First-principles data

compound, space group, case, functional, remark, work function φ [eV]
ZrTi5N6, C2/m, "(100) surface, 12.8 Å film", LDA, -, 3.43
orthorhombic Ti3MoN2(100) surface, Imm2, 4.2 Å film, GGA-PBEsol, -, 3.38
beta-MoB, Cmcm, "(001) surface, 7.7 Å film", GGA-PBEsol, -, 4.36
WC-type CrC(11-20) surface, -, 6.7 Å film, PW91, doubtful, 4.29